First-principles data

crystal, system, functional, remark, Ru 3d5/2 core-level binding energy relative to EF (calibrated against one experimental peak) [eV], Ru 3d5/2 CLS relative to the substrate component [eV], initial-state component of the Ru 3d5/2 binding energy shift with respect to the substrate line [eV], core-hole screening contribution to the Ru 3d5/2 BE shift relative to the substrate signal [eV]
(0001) face of ruthenium with 25% of its hcp hollows filled by oxygen in a 2×2 superstructure, "surface Ru atom (bonded to O and 9 Ru, and to Zn of the adsorbate; 1.1 Å below the adsorbate-free surface's top heavy atom; one of 2 alike) beside reacted ZnEt2 (split into C2H5Zn (on Ru) and C2H5 (on Ru)), surface coverage 0.57 nm⁻²", r²SCAN ΔSCF on r²SCAN+rVV10 geometries, "its lab check passed, but had no case like this; other products may be lower", 280.01, 0.02, 0.07, -0.05